First-principles data

Ca/Mo-codoped ZrO2 in the antipolar Pbca phase, 3.12 cation% Ca and 3.12 cation% Mo (relaxed lattice parameters and positions (zero stress), one Zr30CaMoO64 SQS, no configurational averaging) was studied in LDA (remark: not checked against measurements), where its shortest edge of the pseudocubic cell equals 4.988 Å, its middle edge of the pseudocubic cell equals 5.034 Å and its longest edge of the pseudocubic cell equals 5.209 Å. Within PBEsol, tetragonal P42/nmc HfO2 with Dy substituting 6.25% of the cation sites and charge-compensating vacancies on 1.56% of the O sites (relaxed lattice parameters and positions (zero stress), one Hf30Dy2O63 SQS, no configurational averaging) (remark: not checked against measurements) is found to have a shortest edge of the pseudocubic cell of 5.064 Å, a middle edge of the pseudocubic cell of 5.072 Å and a longest edge of the pseudocubic cell of 5.147 Å.